{"compound": "monoclinic As4 Os1 Ru1", "space_group": "P2/m", "system": "+0.75% strain applied along the [001] axis", "method": "DFT-PBE", "elastic strain energy [meV per atom]": 1.006, "tension-positive uniaxial stress [GPa]": 2.596}